{"compound": "a-InGaZnO4 (cooling rate 270 K/ps)", "system": "Ga atom (neighbours O at 1.85, 1.91, 1.96 and 2.06 Å; H at 1.67 Å; nearest metal Zn at 3.05 Å; 1.67 Å from the defect) at interstitial H (charge -1; as H on metal; nearest metals Ga at 1.7 Å, In at 2.3 Å, Ga at 2.5 Å, Ga at 2.6 Å and Zn at 3.1 Å)", "method": "DFT-r2SCAN", "remark": "such values missed their lab check; a learned potential made the glass; usually not the lowest form at this charge; the sign means little, as η is near 1", "⁷¹Ga quadrupolar coupling constant C_Q [MHz]": 11.2, "quadrupolar asymmetry": 0.95}